[r²SCAN+rVV10] monoclinic C4H2N2NiO5S in P2_1, #4: electron effective mass = 15.00 mₑ
[DFT (r2SCAN)] orthorhombic cobalt sulfoantimonide (CoSbS) in Pbca, #61: electron effective mass = 1.90 mₑ